Compound	Case	Method	Remark	Result
Ir(acac)3* -> Ir(CH3C(O)CC(CH3)O)(acac)2* + H* on Ir(111), CH3 precoverage 3.7 per nm²	1.61 nm² cell, acac: acetylacetonate	harmonic transition-state theory on RPBE//rev-vdW-DF2	any barrier to entering the layer is left out; may be too fast, as any rise to the separated fragments isn't counted	log10 of the reactive sticking probability at 300 °C, assuming no blocking by the layer -41.8
the reaction Rh(acac)(cod)* → Rh(cyclo[CCH2CH2CHCHCH2CH2CH])(acac)* + H* on Rh(211) precovered with 11.2 B per nm²	1.78 nm² cell, acac: acetylacetonate, cod: 1,5-cyclooctadiene	harmonic transition-state theory on r2SCAN+rVV10//rev-vdW-DF2	the same calculation in rev-vdW-DF2 missed its lab check on clean surfaces' barriers; the slab's lower magnetic state isn't used; may be too fast, as any rise to the separated fragments isn't counted	reactive sticking coefficient at 300 °C (log10) 0.0
step HCOOH* → HCOO* + H* on TMM-precovered Ru(10-15) (2.2 TMM/nm²)	1.35 nm² cell, tmm: trimethylenemethane	harmonic transition-state theory on RPBE//rev-vdW-DF2	the layer has a lower arrangement that the search missed; the barrier may be too high, as the path starts above the reactants' lowest state; counts from the reactant's rearranged layer; the top may be too high, as its layer is in a higher form than the reactant's; the search may have missed a lower arrangement of the layer; any barrier to entering the layer is left out	log10 of the reactive sticking probability at 300 °C, assuming no blocking by the layer -2.6
HCOOH(ads) → HCOO(ads) + H(ads) on Mo(321) at a C6H6 precoverage of 1.2 nm⁻²	1.67 nm² surface supercell	harmonic transition-state theory on rev-vdW-DF2	this method missed its lab check on clean surfaces' barriers; any barrier to entering the layer is left out	log10 of the reactive sticking probability at 300 °C, assuming no blocking by the layer 0.0